We ran r²SCAN+rVV10 on the reaction Si-CH3 + HBr → Si-Br + CH4 of one molecule with one Si-CH3 bond in Si30C10O55H30 model of organosilicate glass (SiCOH) with a methyl-to-silicon ratio of 1:3 (saddle-point configuration for scission of one 1.83 Å bond selected as typical, 3 O and 1 C on the attacked Si, 3 H and 1 Si on the outgoing C, whose other bonds start at 110°, 110° and 112° to it) (remark: the glass is a bond-switching model) and found that its imaginary wavenumber with the rest of the glass held still is 345 cm-1, its distance from the attacked Si to the leaving C is 2.16 Å, its distance from the attacked Si to the molecule's Br is 2.95 Å, its distance from the molecule's Br to the transferred H is 1.92 Å and its distance from the leaving C to the transferred H is 1.25 Å.
We ran r²SCAN+rVV10 on the reaction Si-O + NH3 → Si-NH2 + H-O of one molecule with one Si-O bond in borosilicate glass with an atomic ratio B:Si = 4:15 (modeled as Si30B8O72) (at the saddle point for breaking a typical 1.61 Å bond between the Si under attack (4 O neighbors) and the leaving O (2 Si neighbors, bond angle 144°)) (remark: the glass is a bond-switching model) and found that its imaginary wavenumber with the rest of the glass held still is 714 cm-1, its distance from the attacked Si to the leaving O is 2.26 Å, its distance from the attacked Si to the molecule's N is 1.81 Å, its distance from the molecule's N to the transferred H is 1.21 Å and its distance from the leaving O to the transferred H is 1.26 Å.